Simulation summary

HSE gives ordered Mg0.5Cd0.25Zn0.25Te (No. 25) a heat of formation of -0.82 eV atom⁻¹.
MS-PBEl predicts that KCaI2Br (P1) has a heat of formation of -1.80 eV atom⁻¹.
GGA-PBEsol predicts that CrW3Sb8 (P422) (remark: not the ground state) has a heat of formation of 0.23 eV atom⁻¹.
AM05 gives Ge3Pb3C2 (No. 8) (remark: doubtful: it includes the strain energy of another functional's geometry) a heat of formation of 0.74 eV atom⁻¹.
HSE gives In2Pb (C2/m) (remark: doubtful: it includes the strain energy of another functional's geometry) a heat of formation of 0.01 eV atom⁻¹.
PET-OMat-S (machine-learned potential) predicts that Ga2In2N3As (No. 8) has a heat of formation of 0.07 eV atom⁻¹.
GGA-PBEsol predicts that Li4BaAs2 (No. 166) has a heat of formation of -0.85 eV atom⁻¹.
revTPSS predicts that Ca6ZrSe8 (Fm-3m) (remark: doubtful: it includes the strain energy of another functional's geometry) has a heat of formation of -1.99 eV atom⁻¹.
MACE-MPA-0 (machine-learned potential) gives Y2HfC3 (No. 139) a heat of formation of -0.29 eV atom⁻¹.
r2SCAN+D3(BJ)-ATM gives ordered NaCl0.75Br0.25 (No. 221) a heat of formation of -2.09 eV atom⁻¹.
GGA-PBEsol predicts that In3AlN3As (No. 156) has a heat of formation of -0.11 eV atom⁻¹.
GGA-PBEsol gives Zr2AuAg (P4mm) a heat of formation of -0.37 eV atom⁻¹.
HSE gives Rb5TlC2O6F2 (No. 6) a heat of formation of -1.89 eV atom⁻¹.
LDA predicts that AgBiF4 (P4/mmm) has a heat of formation of -2.06 eV atom⁻¹.
GGA-PBEsol gives LaBi2O4Br (No. 123) a heat of formation of -2.03 eV atom⁻¹.
GGA-PBEsol gives Pt4AlGa3Ge4 (P-43m) a heat of formation of -0.54 eV atom⁻¹.
RPA@r2SCAN predicts that ordered LiBeP0.5As0.5 (No. 187) has a heat of formation of -0.60 eV atom⁻¹.
MACE-MPA-0 (machine-learned potential) gives TaTiC2 (No. 59) a heat of formation of -0.83 eV atom⁻¹.
WC predicts that CuInSn (No. 166) (remark: doubtful: it includes the strain energy of another functional's geometry) has a heat of formation of -0.03 eV atom⁻¹.
LDA predicts that RbMg2BO3Br2 (No. 155) has a heat of formation of -2.43 eV atom⁻¹.
r²SCAN predicts that LaMnGe (No. 129) (remark: doubtful: it relaxed to a cell whose proportions differ from the given one's by over 8%) has a heat of formation of -0.64 eV atom⁻¹.
MACE-MPA-0+D3(BJ) (machine-learned potential) gives SrCd5O6 (C2/m) a heat of formation of -1.52 eV atom⁻¹.
r²SCAN gives ZrTiTa2Mo6 (Amm2) a heat of formation of -0.02 eV atom⁻¹.
rVV10 predicts that Sn2TeSe5S (No. 8) has a heat of formation of -0.22 eV atom⁻¹.